Simulation summary

GGA-PBEsol run on cubic Mn2CoSn in F-43m, uniaxially strained by -1.2% along [111] (remark: doubtful) finished: density of states within about 0.2 eV of the Fermi level = 1.045 states/eV per atom, mean Fermi velocity = 1.033 10⁵ m/s, spin polarisation near the Fermi level = 86.95 %, largest spin moment on one atom = 2.934 μB, energy relative to the unstrained cell = 1.389 meV/atom, uniaxial stress, positive in tension = -3.159 GPa
GGA-PBEsol run on tetragonal BaMg2PtAu in I4mm finished: formation energy = -0.66 eV/atom
MGGAC run on trigonal Mg2Pb4Se5Te in P3m1 (remark: doubtful) finished: electron effective mass = 0.54 m_e
rVV10 run on trigonal HfMoS3Te in P3m1, pressurized to 2 GPa finished: density of states within about 0.2 eV of the Fermi level = 0.668 states/eV per atom